DFT results

When AlB3N3As in Cm (on the lattice of AlB3N3P) is calculated with r²SCAN, the ⟨dNN⟩ is 1.568 Å and the mean distance between the arsenic site and the 3 closest atoms is 1.967 Å.
When Rb3WO3F3 in R3 (+4.5% shear strain between [1-100] and [11-20]) is calculated with HSE06+BSE, the EB of the lowest-lying direct exciton is 3.292 eV, the EX (lowest bright state) is 4.311 eV and the n(589 nm) with excitonic effects is 1.675.